Simulation summary

Crystal & System & Method & Remark & Result \\
\hline
a free-standing (111) film of 2 cation layers cut from cubic (Fm-3m) HfO2 & bare & r2SCAN+rVV10 & not checked against measurements; the k-mesh can miss a band edge & electron affinity (from the bulk band edge, mean of both faces) 2.71 eV \\
free-standing (-101) slab of monoclinic (P21/c) Hf0.5Zr0.5O2 with 8 cation layers & alternating Hf/Zr layers, coverage of 4 H2O per 35 Å² surface cell on each side & one-shot HSE06 on r2SCAN+rVV10 orbitals and geometries & not checked against measurements; some molecules are loosely bound and turn easily; sensitive to the arrangement of H; the k-mesh can miss a band edge & electron affinity (from the bulk band edge, mean of both faces) 2.23 eV \\
free-standing (110) slab of monoclinic (P21/c) ZrO2 with 8 cation layers & pristine surfaces, ε_biaxial = +1.5% & one-shot HSE06 on r2SCAN+rVV10 orbitals and geometries & not checked against measurements; the k-mesh can miss a band edge & electron affinity (from the bulk band edge, mean of both faces) 1.49 eV \\
unsupported (001) slab of rutile SnO2 (space group P42/mnm) containing 11 cation layers & clean surface & one-shot HSE06 on r2SCAN+rVV10 orbitals and geometries & not checked against measurements; a one-shot gap may be too wide; the k-mesh can miss a band edge & electron affinity (from the bulk band edge, mean of both faces) 4.61 eV \\
self-supporting (100)-cut sheet of tetragonal anatase (I41/amd) TiO2 made up of 8 layers of cations & clean surface & one-shot HSE06 on r2SCAN+rVV10 orbitals and geometries & not checked against measurements; one-shot gaps come out too wide in this compound; the k-mesh can miss a band edge & electron affinity (mean of both faces) 3.94 eV; theoretical band gap (counting any surface states) 4.14 eV \\
6-cation-layer free-standing (100) slab of NaCl-type GaN (Fm-3m) & clean surface & one-shot HSE06 on r2SCAN+rVV10 orbitals and geometries & not checked against measurements; the k-mesh can miss a band edge & electron affinity (from the bulk band edge, mean of both faces) 3.55 eV \\